Computed values

Within DFT (PBEsol), the (110) surface plane of TiTa₂C₂ (space group No. 15) (4.4 Å slab) is found to have a surface energy of 3.52 J/m².
Mg₃LaAl₈ (space group No. 156) was studied in SG4, where its average DOS within approximately ±0.4 eV of the Fermi level equals 0.416 states/eV per atom, its arithmetic mean of the Voigt and Reuss shear moduli equals 35.09 GPa, its modulus of elasticity (Hill average) equals 89.58 GPa, its stiffness matrix element C11 equals 110.2 GPa, its stiffness matrix element C12 equals 42.72 GPa and its stiffness matrix element C13 equals 42.44 GPa.
The (112̄0) surface plane of ordered In₀.₇₅Ga₀.₂₅N (space group No. 166) (8.0 Å slab) was studied in PET-MAD-S 1.6 (machine-learned potential), where its surface energy equals 1.74 J/m².
Within PBEsol+DMFT, a neutral Li vacancy (next to 4 Ga and 4 Li) in Li2RhGa (space group F-43m) (32-atom cell) is found to have a largest long-lived d-shell local moment in the paramagnetic state of 0.048 μ_B and a maximum instantaneous local moment of a d shell of 1.110 μ_B.
A (100) film of Sc₂Te (around 8 Å in thickness) was studied in DFT (PBEsol), where its work function φ equals 3.57 eV.
Within r²SCAN+D3(BJ), a neutral magnesium-site vacancy (VMg) (next to 4 Mg and 4 Sc) in Mg₂ScZn (space group No. 216) (calculated in a cell of 32 atoms) is found to have an average DOS within approximately ±0.4 eV of the Fermi level of 0.428 states/eV per atom.
Copper at the zinc position (CuZn) (6-fold site) in ordered inverse spinel Zn₂TiO₄ (substitution level 1/8) was studied in DFT-LDA (remark: doubtful: it includes the strain energy of another functional's geometry), where its substitution energy E_sub equals 2.43 eV.
Fe₅Al₂ (space group No. 166) was studied in DFT-LDA, where its total magnetic moment per atom equals 1.41 Bohr magnetons per atom.
Ti substituting for Cr in AlB2-type CrB2 (space group P6/mmm) (1 in 8) was studied in r²SCAN+rVV10, where its average DOS within approximately ±0.4 eV of the Fermi level equals 0.336 states/eV per atom, its spin polarisation near the Fermi level equals 56.30 %, its M_tot per cell equals 13.89 μ_B and its largest single-site spin moment (m_max) equals 2.226 μ_B.
Within HISS, the (112̄0) surface plane of ordered Sn₀.₂Ge₀.₈S₀.₂Se₀.₈ (space group No. 160) (7.9 Å slab) is found to have a valence band maximum below the vacuum level of 5.40 eV.
Within r2SCAN meta-GGA, nitrogen at the oxygen position (NO) in Ti₄Ni₂O (space group No. 227) (substitution level 1/4) is found to have a unit cell dimension a of 11.28 angstrom, a mean dopant-site bond length (CN = 6) of 2.075 angstrom and a change in average atomic volume of -0.012 %.
Within EAM (force field), Pt₅PdCo₄Ni₂ (space group No. 44) is found to have a Θ_D (elastic) of 288.4 K.
Within r2SCAN meta-GGA, Mn₂FeNi (space group No. 119) (remark: doubtful) is found to have a V/N of 12.9 Å^3/atom.
A neutral hydrogen interstitial defect (Hᵢ) in Mg₃Cd₂ZnS₆ (space group No. 156) (calculated in a cell of 48 atoms) was studied in DFT (PBEsol) (remark: doubtful: the moment doesn't fit the electron count, so bands are partly filled on this k-mesh), where its M_tot per cell equals 0.778 μ_B and its largest single-site spin moment (m_max) equals 0.044 μ_B.
Within HISS, the (101̄0) surface plane of AgCuNiSn (space group No. 166) (6.3 Å slab) is found to have a work function φ of 4.62 eV.
Within MVS, the (010) surface plane of ScMoB₂ (space group No. 38) (9.7 Å slab) is found to have a work function φ of 3.68 eV.